DFT results

compound  space group  case  method  calculated smallest direct gap [eV]
tetragonal N3Sc2Y(100) slab  P4/nmm  9.8 Å thick film  HLE16  1.119
hexagonal CGe  P-6m2  -  HSE06  2.338